Simulation summary

Q: What does rigid-ion Morse (force field) give for orthorhombic Li₈SiGeO₈ in Amm2, #38 (+1.6% uniaxial deformation along [010])?
A: The mean atomic volume is 9.6 Å³ per atom.

Task: estimate the GGA-PBEsol result for rhombohedral Co₃PtPd₈Ni₄ in R3m, #160 (external pressure of 16 GPa).
Answer: DOS near EF (about ±0.4 eV) 1.261 states/eV per atom, electron spin polarization in an energy window around EF -51.03 % and largest local spin magnetic moment μ_spin 1.944 μ_B

Task: estimate the GGA-PBE result for V6BC3 in P-3m1.
Answer: net magnetic moment μ 0.00 μB per atom

Task: estimate the r²SCAN result for rhombohedral Ga₄As₃ in R-3m, #166.
Answer: DOS near EF (about ±0.2 eV) 0.374 states/eV per atom

Q: What does GGA-PBEsol give for M'-YTaO4 in P2/c (-3.6% biaxial strain in the (001) plane, other dimensions held) (remark: doubtful)?
A: The E_strained − E_unstrained is 40.27 meV atom⁻¹.

Task: estimate the SevenNet-0 (machine-learned potential) result for tetragonal ScGaB₂N₄ in P-42m, #111 (+1.6% uniaxial deformation along [110]).
Answer: E_strained − E_unstrained 2.187 meV atom⁻¹ and uniaxial stress (+ tensile, − compressive) 4.755 GPa

Task: estimate the GGA-PBEsol result for tetragonal Sr₂RhO₄ in I4/mmm, #139 (external pressure of 10 GPa).
Answer: mean atomic volume 12.6 Å³ per atom

Q: What does r2SCAN+rVV10 give for rhombohedral SnSb₂Te₄ in R-3m, #166?
A: The computed min. direct gap is 0.216 eV.

Q: What does GGA-PBE give for orthorhombic Sc₂InAl₃N₆ in Amm2, #38 ((001) biaxial strain, ε = +1%)?
A: The mean atomic volume is 10.5 Å³ per atom.

Task: estimate the GGA-PBE result for cubic MoV₂ in Fd-3m, #227.
Answer: calculated density 7.634 g cm⁻³, nearest-neighbor distance averaged over all atoms 2.620 Å, lattice parameter a 7.009 Å and average distance from the Mo site to its 16 nearest neighbors 2.938 Å

Task: estimate the PBE+D3(BJ) result for monoclinic TaVO₅ in P2₁/m, #11 (shear strain of +2.4% between the [100] and [010] directions).
Answer: shortest bond length from O to its first coordination sphere 1.583 Å

Q: What does r2SCAN+D3(BJ) give for trigonal Zn₂PBr in P3m1, #156 (constrained to the Zn₂PCl lattice)?
A: The nearest-neighbor distance averaged over all atoms is 2.328 Å and the average distance from the Br site to its 3 nearest neighbors is 2.599 Å.

Q: What does GGA-PBEsol give for rhombohedral K₄CdP₂ in R-3m, #166 (constrained to the K₄ZnP₂ lattice)?
A: The nearest-neighbor distance averaged over all atoms is 2.842 Å and the average distance from the Cd site to its 2 nearest neighbors is 2.365 Å.

Q: What does GGA-PBEsol give for triclinic Hf₂ZrSi₃N₈ in P1, #1 ((010) biaxial strain, ε = +2%)?
A: The hole effective mass mh* harmonically averaged over directions is 1.317 m_0, the E_strained − E_unstrained is 7.366 meV atom⁻¹ and the mean biaxial stress (tension positive) is 4.938 GPa.

Task: estimate the DFT-LDA result for trigonal In₂SeS in P3m1, #156 (remark: doubtful: it includes the strain energy of another functional's geometry).
Answer: ΔEf -0.55 eV/atom

Q: What does r2SCAN+D3(BJ) give for monoclinic HfZr₂SnS₈ in Cm, #8?
A: The computed min. direct gap is 1.279 eV.

Task: estimate the GGA-PBEsol result for monoclinic HfTi₂VO₈ in P2, #3 ((010) biaxial strain, ε = -0.8%).
Answer: net magnetic moment μ 0.08 μB per atom

Q: What does PET-MAD-S 1.6+D3(BJ) (machine-learned potential) give for rhombohedral TiSiC₂ in R3m, #160 ((0001) biaxial strain, ε = -2%)?
A: The E_strained − E_unstrained is 13.09 meV atom⁻¹ and the mean biaxial stress (tension positive) is -9.327 GPa.

Task: estimate the GGA-PBE result for a sheet of SnPtSe4.
Answer: CBM depth below vacuum 4.64 eV

Task: estimate the GGA-PBE result for tetragonal HfCo₄P₂ in P4₂/mnm, #136.
Answer: net magnetic moment μ 0.17 μB per atom

Task: estimate the GW (G0W0 from PBE) result for tetragonal Zn₂SSe in P-4m2, #115.
Answer: computed band gap 2.53 eV

Task: estimate the PBE+U result for monoclinic Ba₂GdRuO₆ in C2/m, #12.
Answer: computed lowest unoccupied minus highest occupied band energy on the Brillouin-zone sampling grid (can exceed the band gap, 0 if smaller than 0.1 eV) 0.37 eV

Task: estimate the PET-OMAD-S (machine-learned potential) result for monoclinic ZnN₂H₄Te in P2₁, #4.
Answer: lowest optical-branch frequency at the BZ center (negative for an imaginary mode) 40.05 1/cm

Q: What does GGA-PBE give for rhombohedral CoAl in R-3m, #166 (C2/m ordering)?
A: The net magnetic moment μ is 0.36 μB per atom.

Q: What does r2SCAN+rVV10 give for hexagonal NiBN₂ in P-6m2, #187?
A: The DOS near EF (about ±0.2 eV) is 0.416 states/eV per atom.

Task: estimate the PBE0@PBE result for rhombohedral Li₄TaBiNb₂O₁₂ in R3, #146 (-1.5% uniaxial deformation along [0001]).
Answer: computed min. direct gap 4.499 eV

Q: What does CHGNet 0.3.0 (machine-learned potential) give for Heusler MnPd₂Ge in Fm-3m, #225 ((001) biaxial strain, ε = +3%)?
A: The mean atomic volume is 15.1 Å³ per atom.

Task: estimate the GGA-PBE result for orthorhombic In₃AlP₂N₂ in Amm2, #38.
Answer: lattice parameter a 3.720 Å, unit cell dimension b 7.718 Å, c 10.72 Å, calculated density 4.976 g cm⁻³ and nearest-neighbor distance averaged over all atoms 2.210 Å

Task: estimate the GGA-PBEsol result for rhombohedral Ga₂AlInO₆ in R3, #146 (external pressure of 4 GPa).
Answer: mean atomic volume 9.9 Å³ per atom

Q: What does r²SCAN give for monoclinic La₂IrFeO₆ in P2₁/c, #14?
A: The largest local spin magnetic moment μ_spin is 4.000 μ_B.

Task: estimate the GGA-PBEsol result for tetragonal Pt₂BC₂ in I4/mmm, #139.
Answer: calculated density 13.67 g cm⁻³, lattice parameter a 3.210 Å and average distance from the Pt site to its 5 nearest neighbors 2.242 Å

Q: What does PBE+D3+SOC give for trigonal CsCu₃S₂ in P-3m1, #164?
A: The hole effective mass mh* harmonically averaged over directions is 0.746 m_0.